Computed values

Q: What does RPBE give for B interface diffusion at the Rh(111) ∥ TaN(0001) CSL interface (WC-type TaN, N termination) (coincidence-site match of 16:13 surface cells, θ = 13.9°, TaN strain 1.5%, 1.5%) (remark: the same calculation in r2SCAN missed its lab check; an idealized interface)?
A: The ΔE_seg (reference: most stable solute site in bulk Rh, negative = segregation favored) is -0.30 eV.

Q: What does RPBE give for W diffusion along the Σ7(321)[-111] STGB in fcc Rh (remark: the same calculation in r2SCAN missed its lab check)?
A: The ΔE_seg (reference: most stable solute site in bulk Rh, negative = segregation favored) is -0.03 eV.

Task: estimate the GGA-PBEsol result for interfacial diffusion of N at the Rh(111)/β-Si3N4(0001) coincidence interface (coincidence-site match of 25:3 surface cells, θ = 30°, Si3N4 strain 2%, 2%) (remark: the same calculation in r2SCAN missed its lab check; an idealized interface).
Answer: ΔE_seg (reference: most stable solute site in bulk Rh, negative = segregation favored) -1.05 eV

Task: estimate the GGA-PBEsol result for F diffusion along the coincidence interface of Rh(111) with Ti-terminated TiN(111) (matched at 16:13 surface cells, rotated by 13.9°, TiN strained by -0.4% and -0.4%) (remark: the same calculation in r2SCAN missed its lab check; an idealized interface).
Answer: ΔE_seg (reference: most stable solute site in bulk Rh, negative = segregation favored) -2.32 eV